1. the gas-phase dissociative ionization e⁻ + TaO(OMe)2 → TaO(OMe) + OCH3⁺ (rearranged) + 2 e⁻: B2GP-PLYP-D3(BJ)//ωB97X-D3(BJ) (remark: not checked against measurements) thermochemical threshold energy at 0 K 12.32 eV
2. gas-phase reaction VO(OiPr)3 → V(O)H(OiPr)2 + Me2CO: ωB97M-V//PBE0-D3(BJ) (remark: not checked against measurements) activation enthalpy at 298 K (one step) 194.0 kJ/mol, Gibbs energy of activation at 298 K and 1 bar (one step) 188 kJ/mol, Gibbs energy of activation at 500 K and 1 bar (one step) 184 kJ/mol, Gibbs energy of activation at 700 K and 1 bar (one step) 180 kJ/mol
3. amorphous SiO2 with 4.1 OH per nm², reaction O-[C8H11O2Si]* + Hf(NMe2)4 → O-Hf(NMe2)3* + [C8H11O2Si]NMe2 (Hf(NMe2)4 = tetrakis(dimethylamido)hafnium) at a full inhibitor layer of trimethoxy(phenyl)silane (bound by SiPh(OMe)3 + H* → SiC8H11O2* + CH4O; 2.1 per nm²), 1.45 nm² cell, gas at 10 Pa: transition-state theory on optB88-vdW//r2SCAN+rVV10 (remark: not checked against measurements; one patch of a glass that a learned potential made; the slab has a lower form; with estimated vibrations) log10 of the net rate per site in s⁻¹, ignoring competing reactions (150 °C) -13.4, log10 of the net rate per site in s⁻¹, ignoring competing reactions (250 °C) -12.1, log10 of the net rate per site in s⁻¹, ignoring competing reactions (350 °C) -11.3
4. CoI⁻ + CO⁺ ion-pair channel of gas-phase CoI(CO) under electron impact: PBE0-D3(BJ)//ωB97X-D3(BJ) (remark: not checked against measurements; a ground state's spin is unsure) thermochemical threshold energy at 0 K 14.32 eV
5. ruthenium (space group P6$_3$/mmc), interstitial N-N pair, 96-atom host supercell: RPBE on rescaled r2SCAN geometries (remark: not checked against measurements; may not be converged with the k-mesh) binding energy (of the most stable configuration found, positive if they attract) 0.026 eV
6. the gas-phase reaction GaCl3(OMe2) → GaCl3 + Me2O: a collision-limit estimate on PBE0-D3(BJ) (remark: not checked against measurements) log10 of an upper bound on the high-pressure rate constant in s⁻¹ (200 °C) 7.2, log10 of an upper bound on the high-pressure rate constant in s⁻¹ (300 °C) 9.1, log10 of an upper bound on the high-pressure rate constant in s⁻¹ (400 °C) 10.3
7. polar orthorhombic (Pca21) Hf0.5Zr0.5O2 with Ca on 3.12% of the cation sites and compensating vacancies on 1.56% of the O sites, (001) film at +1% biaxial strain, one quasi-random Zr16Hf15CaO63 cell, uniform polarization reversal with oxygen crossing the cation planes, through Pbcm: r2SCAN (remark: not checked against measurements) switching barrier 167.1 meV per formula unit, energy of the reversed state relative to the start, with the dopants left in place 0.8 meV per formula unit, spontaneous polarization (half the charge switched along c) 68.4 μC/cm²
8. InGaZnO$_4$ in the amorphous phase, O atom (bonded to 2 In and 1 Ga; 3.25 Å from the defect) at an O vacancy holding two H (charge +2; as one H on metal and a hydroxyl; the missing O was bonded to 2 In and 1 Zn; nearest metals In at 2.0 Å, In at 2.3 Å, Zn at 2.7 Å, Ga at 3.4 Å and Ga at 3.6 Å): r2SCAN (remark: not checked against measurements; a learned potential made the glass; the structure isn't a minimum in HSE06; without the cell's charged background, about 0.2 eV higher per unit of positive charge; with the core hole its sign may differ) initial-state O 1s binding-energy shift (relative to its element's mean in the defect-free film) 0.00 eV, initial-state O 1s binding-energy shift (relative to the same atom without the defect) -0.07 eV
9. the reaction MoO2I2(g) + 2 SiH4(g) → Mo(s) + 2 SiO(g) + 4 H2(g) + 2 I(g): ωB97M(2) with measured sublimation enthalpies (remark: the same calculation in ωB97M-V missed its lab check) reaction enthalpy at 298 K 4.69 eV
10. gaseous RuF(CO), name: carbonylfluororuthenium: PBE0-D3(BJ)//ωB97X-D3(BJ) (remark: not checked against measurements; an electronic state is unsure; not a one-electron transition, so may not be a spectrum's first strong band) vertical ionization energy 9.60 eV
11. hydroxyl-covered monoclinic HfO$_2$($\bar{1}$11) with OH densities of 2.3 nm⁻² (terminal) and 2.3 nm⁻² (bridging), F atom (bonded to Hf of the surface) of reacted ClF3 (split into ClF2 (on Hf) and F (on Hf)), adsorbate coverage of 0.76 per nm²: PBEsol ΔSCF on r2SCAN+rVV10 geometries (remark: its lab check passed, but had no case like this; other products may be lower) core-level F 1s binding energy (from the vacuum level of the adsorbate-free surface, calibrated to one measured line) 689.01 eV
12. Pb adatom on a free-standing 1H-WS$_2$ monolayer with a V_S2 column vacancy (top and bottom S of the same column missing), adatom at its adsorption site, supercell with 79 sheet atoms: r2SCAN+rVV10 highest filled level relative to the vacuum (on the atom's side) -5.03 eV, lowest empty level relative to the vacuum (on the atom's side) -4.44 eV
13. fourth transition state in the aqueous cleavage of the Si-Si bond of Si(OH)F2-SiH3 (a cluster model of silicon) by HF2⁻, 3 further explicit waters, etchant at 1 mol/L, associative path; at this point: H transfer: ωB97M-V/SMD//B3LYP-D4 intrinsic atomic orbital charge on the central Si 2.08 e, intrinsic atomic orbital charge on the leaving Si -0.28 e
14. calcium- and hafnium-codoped wurtzite GaN, with 16.7% and 16.7% of cation sites occupied, respectively, zero stress, single Ga$_{32}$Ca$_8$Hf$_8$N$_{48}$ SQS, monodomain state: r2SCAN+rVV10 (remark: this method missed its lab check) piezoelectric constant d33 11.5 pm/V, piezoelectric constant d31 -5.0 pm/V, piezoelectric constant d15 -4.5 pm/V, piezoelectric constant d33,f of a clamped film (along c) 6.39 pm/V
15. SrTiO$_3$ perovskite (2 Sc_Ti + 1 O vacancy per 8 f.u.), lowest-energy config. found, stress = 0, SG P1, pseudocubic a ≤ b ≤ c: r2SCAN+rVV10 (remark: not checked against measurements) lattice constant a 3.930 Å, lattice constant b 3.939 Å, lattice constant c 3.958 Å, volume per formula unit 61.28 Å³, mean bond angle at the anions that join octahedra 168.8 degrees
16. N_O defect in a-In-Ga-Zn-O with a cation ratio of In:Ga:Zn = 2:2:1, O site originally coordinated by Ga (1.83 Å), Zn (1.99 Å) and In (2.18 Å): HSE06 (relaxed in HSE06) (remark: a learned potential made the glass; not checked against measurements, and a related check on crystals missed; one site in one model) effective correlation energy U 0.11 eV
17. single Al atom on suspended 1H-MoS$_2$ monolayer with a 21.8° 5-7 tilt grain boundary having S-S bonds: HSE06+rVV10 on r2SCAN+rVV10 geometries (remark: not checked against measurements; the highest hop lies on one face, not in the crossing; leaving the opening costs more) barrier to pass through the sheet from its deepest site 1.78 eV
18. gas-phase reaction HfCpCl3 + Si(NH2)(OSiH3)3 → Hf(NHSi(OSiH3)3)Cl3 + CpH, second reactant: a molecular model of an amino group on oxide; surface modeled: silicon oxynitride: ωB97X-D3(BJ) (remark: the new group bends back onto the metal, which a surface may not allow) Hf-N distance (new bond in the first product) 2.05 Å, Hf-N Mayer bond order (new bond in the first product) 1.00, Hirshfeld charge on the Hf in the first product 0.65 e
19. amorphous In-Ga-Zn oxide (In:Ga:Zn = 4:2:3), Zn atom (bonded to 5 O; to 4 O without the defect; 2.48 Å from the defect) at interstitial H (charge +1; as a hydroxyl; nearest metals Zn at 2.5 Å, Zn at 2.5 Å, In at 2.5 Å, Ga at 2.8 Å and Ga at 2.8 Å): r2SCAN (remark: not checked against measurements; a learned potential made the glass; without the cell's charged background, about 0.2 eV higher per unit of positive charge; with the core hole its sign may differ) initial-state Zn 1s binding-energy shift (relative to its element's mean in the defect-free film) -0.06 eV, initial-state Zn 1s binding-energy shift (relative to the same atom without the defect) 0.13 eV
20. Ga$_2$O$_3$(010) (β phase, hydroxylated, terminal OH 5.8/nm², bridging OH 5.8/nm²), band of the bend of OH bonded to Ga (mixed with the bend of OH bonded to two Ga; the 3rd highest in wavenumber of 4 such; one mode per cell), supercell cross-section 1.4 nm²: r2SCAN+rVV10 (remark: not checked against measurements; noisy force constants) infrared intensity (per cell, field normal to the surface) 23 km/mol
21. gaseous hmds, name: bis(trimethylsilyl)aminyl radical: ωB97M-V//ωB97X-D3(BJ) adiabatic electron affinity 2.60 eV
22. β-phase Si$_3$N$_4$ (10$\bar{1}$0) surface functionalized with NH$_2$ at 4.5 groups/nm² and NH at 4.5 groups/nm², etch step (*N)3Si(NH2) + HF(g) → (*N)3SiF + NH3(g) (HF replacing NH2, with a neighbouring group of the surface as the proton's relay), supercell cross-section 1.32 nm²: HSE06-D3(BJ)//r2SCAN+rVV10 with a ωB97M-V cluster correction (remark: not checked against measurements) adsorption energy before reaction (negative if bound) -0.76 eV, reaction energy (from the separated reactants to the separated products) -1.07 eV, reaction energy (from the separated reactants to the adsorbed products, before desorption) -1.45 eV, desorption energy of the gaseous product 0.38 eV
23. aqueous-phase Ge–O bond scission by HF + H$_3$O⁺ in the GeO$_2$ model cluster GeCl$_2$(OH)-OGeH$_3$, associative mechanism, 3 additional explicit waters, preformed etchant complex at 1 mol/L: PBE0-D3(BJ)/SMD//B3LYP-D4 (remark: this method missed its lab check; the change with temperature is unreliable) log10 of the Eyring rate per bond in s⁻¹ (80 °C, 1 mol/L of preassociated etchant) 4.5
24. YCd$_3$ (space group Fm$\bar{3}$m): r2SCAN + Boltzmann transport with electron-phonon scattering (remark: this method missed its lab check on Hall coefficients for a constant mean free path) ordinary weak-field Hall coefficient at 295 K (negative if electron-like) -4.58 ×10⁻¹⁰ m³/C, phonon-limited Hall mobility at 295 K 32 cm²/(V s)